DFT results

a-Al2O3 (7.2 OH/nm²) bearing O-Co(CO)2* formed by O-H* + CpCo(CO)2 → O-Co(CO)2* + CpH, reaction Co(CO)2* + H2 → CoH(CO)2* + H* (with that H on an atom that held the fragment), simulation cell cross-section 1.11 nm²; r2SCAN+rVV10 (remark: one patch of a glass that a learned potential made; the slab has a lower form); d_TS(H–O) of the bond formed in the reaction: 1.53 Å; d_TS(Co–H) of the bond formed in the reaction: 1.65 Å; transition-state distance of the cleaved H-H bond: 0.88 Å; TS imaginary frequency (lower bound): 379 cm-1
AlN(0001), with NH2 on three in four of the top Al atoms and NH3 on the rest, carrying the product of N-H* + MoO2(acac)2 → N-MoO(OH)(acac)2*, reaction MoO(OH)(acac)2* + H2 → MoHO(acac)2* + H2O, simulation cell cross-section 1.00 nm²; r2SCAN+rVV10 (remark: the polar slab has an unscreened field; the precursor's own reaction is doubtful; the reference surface relaxed to a lower form); d_TS(H–O) of the bond formed in the reaction: 1.32 Å; d_TS(Mo–H) of the bond formed in the reaction: 2.03 Å; transition-state distance of the cleaved H-H bond: 0.91 Å; TS imaginary frequency (lower bound): 857 cm-1
amorphous Si3N4 with 4.3 NH2 and 4.3 NH per nm², carrying the product of N-H* + Ru(acac)2(CO)2 → N-Ru(acac)(CO)2* + Hacac, reaction Ru(acac)(CO)2* + H2 → RuH(CO)2* + Hacac, simulation cell cross-section 2.33 nm²; r2SCAN+rVV10 (remark: one patch of a glass that a learned potential made; the precursor's own reaction is doubtful; the slab has a lower form); d_TS(H–O) of the bond formed in the reaction: 1.38 Å; d_TS(Ru–H) of the bond formed in the reaction: 1.72 Å; transition-state distance of the cleaved H-H bond: 0.98 Å; shorter of the two scissile ruthenium–oxygen bond distances at the transition state: 2.10 Å; longer of the two scissile Ru–O bond lengths in the TS geometry: 2.63 Å; TS imaginary frequency (lower bound): 759 cm-1
amorphous WO3 with 4.1 OH/nm² (native-oxide model for W) after O-H* + MoO2Br2 → O-MoO2Br* + HBr, reaction MoO2Br* + H2 → (MoO2Br·H2)* (with its H-H bond parted), simulation cell cross-section 1.46 nm²; r2SCAN+rVV10 (remark: one patch of a glass that a learned potential made); H-O distance at the transition state (a bond that the reaction forms, shorter of two): 1.25 Å; H-O distance at the transition state (a bond that the reaction forms, longer of two): 1.32 Å; transition-state distance of the cleaved H-H bond: 1.05 Å; TS imaginary frequency (lower bound): 1681 cm-1
hydroxylated monoclinic ZrO2 (-111) surface with a bridging OH density of 4.5 nm⁻², reaction C2H5O* + H2O → EtOH + OH* at a full inhibitor layer of ethanol (bound by EtOH + OH* → C2H5O* + H2O; 4.5 per nm²), simulation cell cross-section 1.33 nm²; r2SCAN+rVV10; d_TS(H–O) of the bond formed in the reaction: 1.15 Å; d_TS(O–Zr) of the bond formed in the reaction: 2.11 Å; d_TS(O–H) of the bond cleaved in the reaction: 1.27 Å; shorter of the two scissile oxygen–zirconium bond distances at the transition state: 2.25 Å; longer of the two scissile O–Zr bond lengths in the TS geometry: 2.85 Å; TS imaginary frequency (lower bound): 369 cm-1
amorphous MoO3 with 4.1 OH per nm² (a model of molybdenum's native oxide), carrying the product of O-H* + Ru(acac)2(CO)2 → O-Ru(acac)(CO)2* + Hacac, reaction Ru(acac)(CO)2* + H2 → RuH(CO)2* + Hacac, simulation cell cross-section 1.46 nm²; r2SCAN+rVV10 (remark: one patch of a glass that a learned potential made; the precursor's own reaction is doubtful); d_TS(H–O) of the bond formed in the reaction: 1.74 Å; d_TS(Ru–H) of the bond formed in the reaction: 2.11 Å; transition-state distance of the cleaved H-H bond: 0.77 Å; shorter of the two scissile ruthenium–oxygen bond distances at the transition state: 2.08 Å; longer of the two scissile Ru–O bond lengths in the TS geometry: 2.67 Å; TS imaginary frequency (lower bound): 473 cm-1
Co native oxide surface model: wurtzite CoO(0001), 5.7 OH/nm², all bridging, reaction C6H11O* + H2 → C6H12O + H* at a full inhibitor layer of 3-hexyne (bound by hexyne + H* → C6H11*; 2.8 per nm²), simulation cell cross-section 1.40 nm²; r2SCAN+rVV10; d_TS(H–O) of the bond formed in the reaction: 1.22 Å; d_TS(H–Co) of the bond formed in the reaction: 1.68 Å; transition-state distance of the cleaved H-H bond: 1.01 Å; d_TS(C–Co) of the bond cleaved in the reaction: 2.32 Å; d_TS(O–Co) of the bond cleaved in the reaction: 2.92 Å; TS imaginary frequency (lower bound): 582 cm-1
amorphous SiO2 with 4.1 OH/nm², reaction C2F3O2* + H2O → CF3COOH + OH* at a full inhibitor layer of CF3COOH (bound by CF3COOH + OH* → C2O2F3* + H2O; 3.4 per nm²), simulation cell cross-section 1.45 nm²; r2SCAN+rVV10 (remark: an unconfirmed saddle; one patch of a glass that a learned potential made; the slab has a lower form); d_TS(H–O) of the bond formed in the reaction: 1.45 Å; d_TS(O–Si) of the bond formed in the reaction: 1.85 Å; d_TS(O–H) of the bond cleaved in the reaction: 1.05 Å; d_TS(O–Si) of the bond cleaved in the reaction: 1.81 Å; TS imaginary frequency (lower bound): 31 cm-1
bare Ru(0001) surface, reaction C8H18O3P* + H2O → OctPO3H2 + OH* at a full inhibitor layer of octylphosphonic acid (bound by OctPO3H2 → PC8H18O3* + ½ H2; 5.7 per nm²), simulation cell cross-section 1.57 nm²; r2SCAN+rVV10 (remark: other bonds change too); d_TS(H–O) of the bond formed in the reaction: 1.09 Å; d_TS(O–H) of the bond cleaved in the reaction: 1.26 Å; O-Ru interatomic distance at the TS geometry (min. of 3 bonds broken in the reaction): 2.11 Å; longest oxygen–ruthenium distance in the transition state among the 3 such bonds broken in the reaction: 2.95 Å; TS imaginary frequency (lower bound): 73 cm-1; ΔE_ZPE of the transition state with respect to the isolated reactants: -0.06 eV
amorphous Ta2O5 (4.7 OH per nm²) that has undergone O-H* + MoOF4 → O-MoOF3* + HF, reaction MoOF3* + H2 → MoHF3(OH)*, simulation cell cross-section 1.27 nm²; r2SCAN+rVV10 (remark: one patch of a glass that a learned potential made; the precursor's own reaction is doubtful; the slab has a lower form); d_TS(H–O) of the bond formed in the reaction: 1.24 Å; d_TS(Mo–H) of the bond formed in the reaction: 1.85 Å; transition-state distance of the cleaved H-H bond: 1.03 Å; TS imaginary frequency (lower bound): 1657 cm-1
clean TiN(100), reaction C4H11O3Si* + H2 → Si(nBu)(OH)3 + H* at a full inhibitor layer of butyltrihydroxysilane (bound by Si(nBu)(OH)3 → SiC4H11O3* + ½ H2; 5.6 per nm²), simulation cell cross-section 1.78 nm²; r2SCAN+rVV10; d_TS(H–O) of the bond formed in the reaction: 1.02 Å; transition-state distance of the cleaved H-H bond: 1.23 Å; shorter of the two scissile oxygen–titanium bond distances at the transition state: 2.14 Å; longer of the two scissile O–Ti bond lengths in the TS geometry: 2.16 Å; TS imaginary frequency (lower bound): 290 cm-1; ΔE_ZPE of the transition state with respect to the isolated reactants: 0.16 eV
amorphous HfO2 with 6.7 OH/nm², reaction C5H9O2* + H2O → tBuCOOH + OH* at a full inhibitor layer of pivalic acid (bound by tBuCOOH + OH* → C5H9O2* + H2O; 3.3 per nm²), simulation cell cross-section 1.19 nm²; r2SCAN+rVV10 (remark: one patch of a glass that a learned potential made); H-O distance at the transition state (a bond that the reaction forms, shorter of two): 1.13 Å; H-O distance at the transition state (a bond that the reaction forms, longer of two): 1.42 Å; d_TS(O–Hf) of the bond formed in the reaction: 2.13 Å; shorter of the two scissile oxygen–hydrogen bond distances at the transition state: 1.06 Å; longer of the two scissile O–H bond lengths in the TS geometry: 1.32 Å; d_TS(C–Hf) of the bond cleaved in the reaction: 3.20 Å
Cu2O(100) with 5.6 bridging OH per nm² (a model of copper's native oxide), carrying the product of O-H* + Ru(dmpd)2 → O-Ru(dmpd)* + Hdmpd, reaction Ru(dmpd)* + H2 → RuH(dmpd)* + H* (with that H on an atom that held the fragment), simulation cell cross-section 1.43 nm²; r2SCAN+rVV10 (remark: an unconfirmed saddle; the precursor's own reaction is doubtful; the reference surface relaxed to a lower form); d_TS(H–O) of the bond formed in the reaction: 1.93 Å; d_TS(Ru–H) of the bond formed in the reaction: 1.89 Å; transition-state distance of the cleaved H-H bond: 0.81 Å; TS imaginary frequency (lower bound): 53 cm-1
bare Cu(111) surface, reaction C4H11O3Si* + H2O → Si(nBu)(OH)3 + OH* at a full inhibitor layer of butyltrihydroxysilane (bound by Si(nBu)(OH)3 → SiC4H11O3* + ½ H2; 5.4 per nm²), simulation cell cross-section 1.48 nm²; r2SCAN+rVV10; d_TS(H–O) of the bond formed in the reaction: 1.17 Å; d_TS(O–H) of the bond cleaved in the reaction: 1.21 Å; shorter of the two scissile oxygen–copper bond distances at the transition state: 2.19 Å; longer of the two scissile O–Cu bond lengths in the TS geometry: 2.33 Å; TS imaginary frequency (lower bound): 193 cm-1; ΔE_ZPE of the transition state with respect to the isolated reactants: 0.01 eV
bare C54-TiSi2(001), reaction C5H7O2* + H2O → Hacac + OH* at a full inhibitor layer of acetylacetone (enol) (bound by Hacac → C5H7O2* + H*; 2.6 per nm²), 1.57 nm² cell; r2SCAN+rVV10 (remark: the slab has a lower form); d_TS(H–O) of the bond formed in the reaction: 0.98 Å; d_TS(O–H) of the bond cleaved in the reaction: 1.90 Å; shorter of the two scissile oxygen–titanium bond distances at the transition state: 2.02 Å; longer of the two scissile O–Ti bond lengths in the TS geometry: 4.20 Å; TS imaginary frequency (lower bound): 126 cm-1; ΔE_ZPE of the transition state with respect to the isolated reactants: 0.05 eV
bare W(110) surface, reaction C8H18O3P* + H2 → OctPO3H2 + H* at a full inhibitor layer of octylphosphonic acid (bound by OctPO3H2 → PC8H18O3* + ½ H2; 5.4 per nm²), simulation cell cross-section 1.48 nm²; r2SCAN+rVV10; d_TS(H–O) of the bond formed in the reaction: 1.16 Å; transition-state distance of the cleaved H-H bond: 1.13 Å; O-W interatomic distance at the TS geometry (min. of 3 bonds broken in the reaction): 2.17 Å; longest oxygen–tungsten distance in the transition state among the 3 such bonds broken in the reaction: 2.51 Å; TS imaginary frequency (lower bound): 577 cm-1; ΔE_ZPE of the transition state with respect to the isolated reactants: 0.07 eV
amorphous TiO2 with 4.1 OH per nm², carrying the product of O-H* + MoOCl4 → O-MoOCl3* + HCl, reaction MoOCl3* + H2 → MoHCl3(OH)*, 1.46 nm² cell; r2SCAN+rVV10 (remark: one patch of a glass that a learned potential made); d_TS(H–O) of the bond formed in the reaction: 1.24 Å; d_TS(Mo–H) of the bond formed in the reaction: 1.87 Å; transition-state distance of the cleaved H-H bond: 1.05 Å; TS imaginary frequency (lower bound): 1631 cm-1